Q: What does HSE06 give for the Ta-Pt-Al compound TaPtAl [F-43m] (on the lattice of TaPtGa)?
A: The calculated band gap is 1.21 eV.